Computed values

Q: What does PBEsol give for BaCu2HfS4 (I222) (-1.2% uniaxial strain along [100])?
A: The energy relative to the unstrained structure is 0.706 meV atom⁻¹ and the stress along the uniaxial loading direction (positive for tension) is -0.828 GPa.

Q: What does PBEsol give for Cs5K3S2Se2 (Cm, No. 8) (-2.4% uniaxial strain along [100])?
A: The energy relative to the unstrained structure is 1.018 meV atom⁻¹ and the stress along the uniaxial loading direction (positive for tension) is -0.327 GPa.